First-principles data

Calculations on a neutral S vacancy (next to 1 Pt and 2 Sn) in a sheet of TaSnPtS6 (27-atom cell) with TM yield a DOS near E_F (about ±0.4 eV) of 0.254 states/eV per atom.